First-principles data

Crystal  Symmetry  System  Theory  Result
CaB2C2  I4/mcm, no. 140  -  an NMR calculation (GIPAW in r2SCAN-L, calibrated on measured shifts)  average carbon-13 chemical shift 116.3 ppm
AlSiCN  P3m1, no. 156  element: C  GIPAW in r2SCAN-L, on the structure from r2SCAN  average carbon-13 chemical shift 35.4 ppm; largest span of ¹³C's shielding 38.5 ppm
PbMg(CO3)2  R-3, no. 148  -  an NMR calculation (GIPAW in r2SCAN-L, calibrated on measured shifts)  average carbon-13 chemical shift 165.3 ppm